Computed values

gas-phase protonolysis TS for ReCl₅ + CH₃CH(CH₃)OH → Re(CH₃CH(CH₃)O)Cl₄ + HCl, triplet path by ωB97X-D3(BJ) → magnitude of the imaginary frequency 852 cm-1, total Hirshfeld charge on the first reactant's atoms -0.13 e, net spin population on the first reactant's atoms 1.97
saddle point for the gas-phase Al(CH₃)₂Cl + SiH₂I₂ → Al(CH₃)₂I + SiH₂ClI ligand-exchange reaction, singlet path by ωB97X-D3(BJ) → magnitude of the imaginary frequency 120 cm-1, total Hirshfeld charge on the first reactant's atoms 0.00 e